First-principles data

[r2SCAN] CdSbAsO6 (space group P312): formation energy = -1.46 eV/atom
[r2SCAN+rVV10] orthorhombic AuK2NbO4 (space group Amm2): formation energy = -2.12 eV/atom
[r2SCAN] orthorhombic AuCsNa (space group Cmcm): formation energy = -0.14 eV/atom
[r2SCAN+rVV10] PbInSnTe3 (space group P3m1): formation energy = -0.36 eV/atom
[r2SCAN+rVV10] tetragonal In10Pb3Te3 (space group I4/mmm): formation energy = -0.15 eV/atom
[r2SCAN+rVV10] cubic AcCeKNiO6 (space group F-43m): formation energy = -2.59 eV/atom
[r2SCAN] orthorhombic H3LiNi (space group Cmcm): formation energy = -0.21 eV/atom
[r2SCAN+rVV10] rhombohedral Br6Cu2Pt (space group R-3): formation energy = -0.37 eV/atom
[r2SCAN] rhombohedral radium carbonate (RaCO3) (space group R3m): formation energy = -2.37 eV/atom
[r2SCAN] orthorhombic B8F2Nb5 (space group Immm): formation energy = -1.11 eV/atom
[HSE06] tetragonal LiNaS (space group P4/nmm): formation energy = -1.32 eV/atom
[r2SCAN] rhombohedral Ag4P10Pb (space group R3m): formation energy = -0.07 eV/atom